Simulation summary

## MgCd2ZnS4 [R3m], (11-20) surface, 10.0 Å film
HSE06 hybrid DFT results
calculated bandgap energy: 3.06 eV

## SrSeO₄ [#14]
r2SCAN meta-GGA results
calculated bandgap energy: 4.67 eV

## Cu₃Ni₂Ru [#6]
HSE06 hybrid DFT results
calculated bandgap energy: 0.00 eV

## Zr2NiZn3, (10-10) film, about 9 Å thick (on the ordered crystal's own axes), with Ag for the outermost Zn
HSE12 results
calculated bandgap energy: 0.00 eV

## Sc₅SiSe₄, (100)-oriented film, around 9 Å thick, {310} surface in the parent cubic setting
WC results
calculated bandgap energy: 0.00 eV

## KRhSeS [C2/m]
rVV10 results
calculated bandgap energy: 0.84 eV

## LaOH [F-43m]
DFT-LDA results
calculated bandgap energy: 3.28 eV

## SnGe [#12]
DFT (PBEsol) results
calculated bandgap energy: 0.00 eV

## Ni₂CoMo, (001)-oriented film, approximately 8 Å in thickness, {0001}-oriented in the parent hexagonal frame, iridium in place of the outermost cobalt
HSE06 hybrid DFT results
calculated bandgap energy: 0.00 eV

## Al₂In₃BAs₆ [#8]
r2SCAN meta-GGA results
calculated bandgap energy: 0.15 eV

## Co₄Rh₃ [#166], (112̄0)-oriented surface, 6.5 Å thick layer
DFT-LDA results
calculated bandgap energy: 0.00 eV

## Ni₂YbAsP [#42]
HISS results
calculated bandgap energy: 0.00 eV

## SnSiS₂Se₂ [#2]
HSE12 results
calculated bandgap energy: 0.77 eV

## Ru₂Ta [#141], (101)-oriented surface, 7.6 Å thick layer
HSEsol results
calculated bandgap energy: 0.00 eV

## Mo₄W₃Nb₂ [#164]
vdW-DF3-opt2 results
calculated bandgap energy: 0.00 eV

## KRh2As2 [I4/mmm], (101) surface, 11.4 Å film
r2SCAN meta-GGA results
calculated bandgap energy: 0.00 eV

## ZrCaP₂ [#160], (112̄0)-oriented surface, 5.7 Å thick layer
SOGGA results
remark: doubtful: the gap is so narrow that the bands may be crossed or inverted
calculated bandgap energy: 0.08 eV

## Co4PtNi [P6/mmm], (11-20) surface, 4.0 Å film
PBEsol+DMFT results
calculated bandgap energy: 0.00 eV

## BiRhBaO₆ [#149], (112̄0)-oriented surface, 8.1 Å thick layer
HSE06 hybrid DFT results
calculated bandgap energy: 0.81 eV

## ZnYSbO [#129]
BEEF-vdW results
calculated bandgap energy: 0.24 eV

## Ta₂NaKO₆ [#123]
HSE06 hybrid DFT results
calculated bandgap energy: 3.60 eV

## AuPd₂Si₄ [#166], (101̄1)-oriented surface, 10.0 Å thick layer
DFT (PBEsol) results
calculated bandgap energy: 0.00 eV

## ZnO [#87], (110)-oriented surface, 11.6 Å thick layer
WC results
calculated bandgap energy: 1.44 eV
experimental value: bulk ZnO (wurtzite, P63mc): band gap = 3.37 eV (bulk)

## Au₂Rb₄O [#12], (010)-oriented surface, 10.8 Å thick layer
r2SCAN meta-GGA results
calculated bandgap energy: 0.97 eV